{"compound": "FeCoB₂", "space_group": "Pmn2₁", "method": "MACE-MPA-0 (machine-learned potential)", "formation energy from the elements [eV per atom]": -0.37}
{"compound": "Ta₄Nb₂N₃", "space_group": "C2/m", "method": "DFT-PBEsol", "formation energy from the elements [eV per atom]": -1.08}
{"compound": "ordered Hf₀.₇₅Ti₀.₂₅S₂", "space_group": "P3̄m1", "method": "PBE+D3(BJ)", "formation energy from the elements [eV per atom]": -1.61}
{"compound": "InGaZnO4", "space_group": "Imma", "method": "MACE-MPA-0+D3(BJ) (machine-learned potential)", "formation energy from the elements [eV per atom]": -1.83}
{"compound": "ZrNbCN", "space_group": "P4/mmm", "method": "PET-OMat-S (machine-learned potential)", "formation energy from the elements [eV per atom]": -1.02}
{"compound": "MnP-type PdGe", "method": "DFT (LDA)", "remark": "doubtful: it includes the strain energy of another functional's geometry", "formation energy from the elements [eV per atom]": -0.51}
{"compound": "VCrBr₅Cl", "system": "2D sheet", "method": "DFT-PBEsol", "formation energy from the elements [eV per atom]": -1.01}
{"compound": "CuCrS₂", "space_group": "R3m", "method": "DFT-PBE", "remark": "doubtful: it includes the strain energy of another functional's geometry", "formation energy from the elements [eV per atom]": -0.53}